{"compound": "tetragonal YbCs2Cl4", "space_group": "I4/mmm", "system": "under biaxial strain of +0.75% in the (001) plane", "method": "r2SCAN50", "theoretical lowest direct bandgap [eV]": 6.936, "energy relative to the unstrained structure [meV per atom]": 0.573, "half-trace of the in-plane stress tensor (compression negative) [GPa]": 0.340}
{"compound": "ZnTiO3", "space_group": "Cmc21", "system": "+3% uniaxial strain along [010], other dimensions held", "measured": "unstrained ZnTiO3 (R-3): band gap = 3.1 eV", "method": "hybrid DFT (HSE06)", "theoretical lowest direct bandgap [eV]": 4.071}
{"compound": "tetragonal AuCl", "space_group": "I41/amd", "system": "under biaxial strain of -1.5% in the (001) plane", "method": "HSE06@PBE", "theoretical lowest direct bandgap [eV]": 2.218}
{"compound": "rhombohedral MoLi3O3F3", "space_group": "R3", "system": "under biaxial strain of +2% in the (0001) plane", "method": "hybrid DFT (HSE06)", "theoretical lowest direct bandgap [eV]": 5.709}